When gaseous MoH2Cl2 (name: dichlorodihydridomolybdenum) is calculated with r2SCAN-D4//ωB97X-D3(BJ) (remark: not checked against measurements), the vertical ionization energy is 8.89 eV, the vertical electron affinity is 1.69 eV, the electron affinity (adiabatic) is 2.28 eV and the VDE (anion) is 2.73 eV.
When an O atom (bonded to 1 In, 1 Ga and 2 Zn; 2.89 Å from the defect) at interstitial H (charge +1; as a hydroxyl; nearest metals Zn at 2.4 Å, Zn at 2.6 Å, In at 2.7 Å, In at 2.9 Å and Zn at 3.0 Å) in amorphous oxide with a metal composition of In:Ga:Zn = 5:1:6 is calculated with LAK on r2SCAN geometries (remark: such values missed their lab check; a learned potential made the glass), the oxygen-17 quadrupolar coupling C_Q is -2.16 MHz.
We ran r2SCAN-D4//PBE0-D3(BJ) on the gas-phase reaction cyclo[CH(SiH3)CHCHCHCH] → CpH + SiH2 (remark: not checked against measurements) and found that its enthalpy of reaction at 298 K is 263.8 kJ/mol.
We ran r2SCAN+rVV10 on a surface Si atom (bonded to 3 O, and to F of the adsorbate; 1.7 Å below the adsorbate-free surface's top heavy atom) beside reacted F2 (split into F (on Si) and FHO (with OH from the slab, with no bond to the surface)) on OH-terminated amorphous SiO2 (4.1 OH nm⁻²) (coverage 0.69 × 10¹⁴ cm⁻²) (remark: one small patch, and a learned potential made the glass; the surface is metastable, as it has a lower form; other products may be lower) and found that its shortest Si-O bond distance is 1.60 Å, its longest Si–O bond length is 1.64 Å and its silicon–fluorine bond distance to the adsorbate is 1.57 Å.
We ran HSE06 (partly with r2SCAN force constants) + T-matrix and Boltzmann transport on the Zn(Al) defect in zinc-blende aluminum phosphide (F-43m) (1×10²⁰ cm⁻³ of defects in the -1 charge state, neglecting phonon-carrier scattering) (remark: the same calculation in r2SCAN missed its lab check on dopants that give free carriers; the defect's scattering is probably a little low) and found that its lattice thermal conductivity reduction at room temperature is 47 % and its additional thermal resistivity at room temperature is 8.4 m K/kW.
We ran DFT-PBEsol on wurtzite AlN co-doped with Mg (8.33% of cation sites) and Hf (8.33% of cation sites) ((0001) film, equibiaxial strain +1%, one SQS realization, cell contents Al40Mg4Hf4N48) (remark: not checked against measurements) and found that its √(C33^D/ρ) is 8.64 km/s.
When an O vacancy near the interface of amorphous Al2O3 on amorphous InGaZn4O7 (3.8 Å into the amorphous InGaZn4O7 from interface 2, at a site bonded to 1 Ga + 1 In + 1 Zn) is calculated with hybrid DFT (HSE06) (remark: one site in one model; a metastable level; the glass itself may hold the carrier; the defect moves or rebonds away from this site; a nearby site is lower; a lower state of another sort isn't counted; not converged with the cell's size; a lower structure may be missing; this method missed its lab check; includes rebonding), the vertical charge transition level above the VBM of amorphous InGaZn4O7 (charge +1 → +2) is 0.68 eV and the ΔQ between the relaxed geometries of charge states +2 and +1 is 23.6 amu^½ Å.
We ran PBE0-D3(BJ)//ωB97X-D3(BJ) on the gas-phase oxidative addition Pt(CH3)2 + NH3 → PtH(CH3)2(NH2) (remark: the same calculation in ωB97M-V missed its lab check on transition metals' reaction enthalpies; a species has a lower, rearranged form) and found that its ΔH_rxn at 298 K is 15.1 kJ/mol.
When the Σ67 (337)[1-10] symmetric tilt grain boundary in fcc Cu is calculated with RPBE (remark: not checked against measurements; a lower structure may exist; the work of separation may be too high; may not be converged; may depend on the cell's size), the work of separation is 2.12 J/m2.
When the hcp Ru(0001) / about 20 Å of melt-quenched TaN / hcp Ru(0001) junction (the lowest in energy of 3 small samples, listed from the bottom up, close-packed rows parallel) is calculated with DFT (r2SCAN) (remark: this method missed its lab check; a learned potential made the glass; it has moments that may be an artifact), the minimum rigid work of separation over all cuts is 4.08 J/m2, the W_sep (relaxed) at the weakest rigid cut is 1.89 J/m2, the unrelaxed separation work between the underlying Ru and the TaN is 4.68 J/m2 and the rigid work of separation between the TaN and the upper Ru is 5.03 J/m2.
When tetragonal (P42/nmc) Hf0.5Zr0.5O2:Gd with Gd at a cation-site fraction of 6.25% and compensating V_O at an O-site fraction of 1.56% (relaxed lattice parameters and positions (zero stress), one Hf15Zr15Gd2O63 SQS, no configurational averaging) is calculated with r2SCAN+rVV10, the Bader charge of Gd (average) is 2.22 e, the Bader charge of Hf (average) is 2.73 e, the Bader charge of Zr (average) is 2.70 e and the Bader charge of O (average) is -1.36 e.
We ran PBEsol ΔSCF on r2SCAN geometries on the C(i)-B(Si) complex in 4H-silicon carbide (4H polytype, charge +1, on the Si site with 4 C at 1.88 to 1.89 Å, atom: Si with 4 C at 1.88 to 2.03 Å, 3.1 Å from the defect) (remark: such values missed their lab check; the frozen core may make Si's shifts 10 to 20% too large) and found that its Si 2p BE shift referenced to the same crystallographic site in the pristine host is 0.60 eV and its Si 2p binding energy minus its site-averaged value in the defect-free lattice is 0.63 eV.
We ran r2SCAN+rVV10 on AlMe3 adsorbed on hydroxylated monoclinic HfO2(-111), with 2.3 terminal OH and 2.3 bridging OH per nm² (coverage 0.76 per nm², intact) and found that its sum of the net atomic Bader charges over the adsorbate is 0.26 e and its adsorption-induced change in vacuum level, ΔE_vac is 0.15 eV.
We ran rev-vdW-DF2 on F at the coincidence interface between Ir(111) and bilayer graphene (one solute in every 0.83 nm², 13:16 surface cells coincident, 13.9° twist, graphene lattice strained by -0.5% and -0.5%) (remark: the same calculation in r2SCAN missed its lab check; an idealized interface, with no sites tried inside the graphene) and found that its Rice–Wang ΔW_sep per solute atom (solute on the graphene fracture surface, < 0 if embrittling) is 0.94 eV.
When (100) cleavage of tungsten disilicide (I4/mmm) (C11b structure, cleaved between layers 1.61 Å apart, both surfaces terminated by W and Si) is calculated with DFT (r2SCAN), the decohesion energy without relaxation at a separation of 1.4 Å beyond the equilibrium interplanar spacing is 4.606 J/m2, the decohesion energy without relaxation at a separation of 1.9 Å beyond the equilibrium interplanar spacing is 5.349 J/m2, the decohesion energy without relaxation at a separation of 2.6 Å beyond the equilibrium interplanar spacing is 5.816 J/m2, the decohesion energy without relaxation at a separation of 3.6 Å beyond the equilibrium interplanar spacing is 6.023 J/m2 and the unrelaxed W_sep at large separation is 6.096 J/m2.
We ran r2SCAN+rVV10 on the etch reaction ZnF2(s) + HI(g) → ZnFI(g) + HF(g) of periodic bulk crystal of ZnF2 (P42/mnm) and found that its ΔE_overall per atom removed is 1.91 eV.
We ran DLPNO-CCSD(T)/CBS//B3LYP-D4 plus ωB97M-V/SMD solvation with no outer waters and a literature proton hydration energy on the aqueous equilibrium [TeCl3(OH)(H2O)] + Cl⁻ + H⁺ ⇌ [TeCl4(H2O)2] (remark: not checked against measurements, and ωB97M-V/SMD's mean absolute error on binding constants is 8.1 log units) and found that its decadic logarithm of Keq at 25 °C is -0.2.
We ran rev-vdW-DF2 on the reaction CpH* → (Cp)* + H* on Al/Ni-terminated NiAl(110) precovered with 6.4 Al(CH3) per nm² (0.94 nm² cell) (remark: this method missed its lab check on clean surfaces' barriers; the layer rearranges into a higher form than its reference, and a lower one may exist) and found that its activation energy from the adsorbed reactant is 2.36 eV, its reverse barrier referenced to the products adsorbed separately is 1.08 eV and its transition-state level on the energy profile, with the gas-phase reactant as zero is 2.10 eV.
We ran B2GP-PLYP-D3(BJ)//ωB97X-D3(BJ) on the gas-phase dissociative electron attachment e⁻ + Ta(NtBu)(NH2)3 → Ta(NtBu)(NH2)2 + NH2⁻ (remark: not checked against measurements) and found that its thermochemical threshold at 0 K is 3.82 eV.
When a free-standing (100) film of 6 cation layers cut from polar orthorhombic (Pca21) ZrO2 (polar axis c, 1×2 cell, bare, doped with 2 N for O and 1 O vacancy per 51 Å² cell, dopants in the middle layers) is calculated with one-shot HSE06 on r2SCAN+rVV10 orbitals and geometries (remark: not checked against measurements; the doped film is only metastable; the k-mesh can miss a band edge), the ionization potential (IP) at the face with the higher vacuum level is 7.79 eV, the ionisation energy on the lower-vacuum-level side is 7.63 eV, the EEA on the high-vacuum-level side of the film is 3.35 eV, the depth of the conduction band minimum below the lower of the two surface vacuum levels is 3.19 eV and the calculated electronic band gap (counting any surface states) is 4.4 eV.
When O_i in a-In-Ga-Zn-O (In:Ga:Zn = 1:1:2) (at a site where it rests at charge 0 as a peroxide ion, with O bonded to Ga at 1.93 Å, In at 2.19 Å, and O bonded to In at 2.07 Å, Zn at 2.20 Å, Fermi level at the conduction band minimum, against ½O2) is calculated with hybrid DFT (HSE06) (remark: a learned potential made the glass; not checked against measurements, and a related check on crystals missed; one site in one model), the defect formation energy, q = 0 is 1.15 eV and the defect formation energy, q = -2 is -0.71 eV.
We ran optB88-vdW on rev-vdW-DF2 geometries on an ordered monolayer of the thiol C18H38S (R-SH → RS* + ½ H2, R = octadecyl) on adsorbate-free Rh(111) surface (surface density 4.6 molecules per nm², 2 in each cell) (remark: not checked against measurements) and found that its grafting energy per molecule from the vapour onto the ungrafted surface (favourable when negative) is -3.98 eV.
We ran r2SCAN on r2SCAN+rVV10 geometries on a surface Ir atom (bonded to 9 Ir, and to Si of the adsorbate; 0.1 Å above the adsorbate-free surface's top heavy atom; one of 2 alike) beside intact adsorbed SiF2 on bare Ir(111) (coverage 0.98 per nm²) and found that its ground-state Bader charge of Ir is -0.51 e and its Bader charge on Ir in the core-hole state, including the charge of the hole is -0.62 e.
When an O atom (bonded to 1 In and 2 Zn; to 2 In and 2 Zn without the defect; 3.48 Å from the defect) at an O vacancy (charge 0; the missing O was bonded to 2 In and 1 Zn; nearest metals In at 1.8 Å, Zn at 2.2 Å, In at 2.5 Å, Ga at 3.3 Å and In at 3.6 Å) in low-density amorphous InGaZnO4 (4.75 g/cm³) is calculated with DFT (r2SCAN) (remark: not checked against measurements; a learned potential made the glass; includes a lasting rearrangement of the glass; with the core hole its sign may differ), the initial-state O 1s core-level shift (CLS) from the mean O binding energy in the defect-free film is -0.56 eV and the initial-state oxygen 1s core-electron binding energy minus that of the same atom without the defect is -0.55 eV.